At the optB88-vdW level, a thin (11-20)-oriented layer of SnAuPdSb (thickness ~8 Å, Pb replacing the outermost Sn atoms) shows a work function of 4.53 eV.

According to r2SCAN, the (010) NiFeY2Ge4 surface (#38) (slab thickness = 10.2 Å) (remark: doubtful: the cells may differ in a second way, such as a distortion that only some of them made, so their differences needn't come from the stated change) has a work function of 4.21 eV.

At the PBEsol level, the (110) In2Rh surface (#225) (slab thickness = 11.1 Å) shows a work function of 4.33 eV.

According to r2SCAN, the (010) PdPtSi2 surface (#11) (slab thickness = 7.1 Å) has a work function of 4.87 eV.